crystal & case & method & remark & result \\
\hline
silicon & Tc at an interstitial site (Tc$_{i}$), charge -1, spin 1, about Td symmetry, nucleus: Si with 4 Si at 2.31 to 2.36 Å, 4.77 Å from the atom with the most spin, mean of 4 alike & DD-PBE0 on HSE06 geometries & sensitive to the k-mesh & net spin within the atom's Voronoi cell 0.013 electrons \\
clean (110)-oriented RuAl surface & surface Ru atom (bonded to 6 Al and 4 Ru, and to N of the adsorbate; 0.2 Å above the adsorbate-free surface's top heavy atom) beside intact adsorbed HNMe2, surface concentration Γ = 1.00 nm⁻² & r2SCAN on r2SCAN+rVV10 geometries & - & ground-state QTAIM charge of Ru -1.49 e; QTAIM charge of Ru in the presence of the core hole, including the hole's charge -1.36 e \\
magnesium oxide & magnesium vacancies, BTE-RTA, T = 300 K, q = -2, n$_{def}$ = 1e20 cm⁻³, carrier-phonon scattering not included & PBEsol (partly with r2SCAN force constants) + T-matrix and Boltzmann transport & the same calculation in r2SCAN missed its lab check on dopants that give free carriers; the defect's scattering is probably a little low; the change in the bonds probably reaches beyond the atoms calculated; a lower structure may have been missed; this charge state may not be the stable one & frequency below which phonons contribute 50% of κ$_L$ 5.6 THz; phonon mean-free-path threshold below which 50% of heat conduction occurs 30 nm \\
isolated neutral Be–Ru diatomic system & pair energy minus the sum of the isolated-atom energies, lowest state found & scalar-relativistic MP2 & not checked against measurements & interaction energy at a separation of 0.9 Å 45.81 eV; interaction energy at a separation of 1 Å 27.29 eV; interaction energy at a separation of 1.1 Å 16.66 eV; interaction energy at a separation of 1.2 Å 10.04 eV; interaction energy at a separation of 1.3 Å 5.233 eV; interaction energy at a separation of 1.4 Å 2.049 eV \\
SiBr$_2$(CH$_3$)$_2$* dissociation to SiBr(CH$_3$)$_2$* + Br* at the (110) surface of tungsten & - & RPBE//rev-vdW-DF2 & not checked against measurements & ΔE$_{rxn}$ (species adsorbed separately) 0.51 eV \\
low-density amorphous InGaZnO$_4$ (5.53 g/cm³) & Ga atom (bonded to 4 O; 2.84 Å from the defect) at interstitial H (charge +1; as a hydroxyl; nearest metals In at 2.6 Å, In at 2.6 Å, In at 2.7 Å, Ga at 2.8 Å and Ga at 2.8 Å) & HSE06 on r2SCAN geometries & such values missed their lab check; a learned potential made the glass; includes a lasting rearrangement of the glass & ⁷¹Ga C_Q -10.4 MHz \\
monoclinic HfO$_2$ with a fluorinated (001) face carrying bridging fluorine at an areal density of 7.6 nm⁻² & surface O atom (bonded to 2 Hf, and to Si of the adsorbate; level with the adsorbate-free surface's top heavy atom) beside reacted SiMe3Cl (split into C3H9Si (on O) and Cl (on Hf)), surface concentration Γ = 0.95 nm⁻² & r2SCAN on r2SCAN+rVV10 geometries & one of several forms of this termination; the surface is metastable, as it has a lower form; other products may be lower & ground-state QTAIM charge of O -1.46 e; QTAIM charge of O in the presence of the core hole, including the hole's charge -0.87 e \\
OH on an initially clean (110) surface of In$_{0.5}$Ga$_{0.5}$As & undissociated, 0.69 molecules/nm² & RPBE-D3//r2SCAN+rVV10 & the same calculation in r2SCAN+rVV10 missed its lab check; the alloy is an ordered stand-in & adsorption energy (negative if bound) -2.45 eV \\